Simulation summary

We ran PBE on NiPtAg2Ru4 [P4/mmm] (lattice parameters set to NiPtAg2Cu4 values) and found that its theoretical VBM–CBM gap is 0.00 eV. When Ga3Al2Sb5 [R3m] is calculated with PBE (remark: doubtful: the gap is so narrow that the bands may be crossed or inverted), the theoretical VBM–CBM gap is 0.13 eV. As measured, Al0.4Ga0.6Sb (alloy, F-43m) has a band gap of 1.16 eV (300 K, cast ingot, p-type 8.6e17 to 2.8e18 cm-3, optical).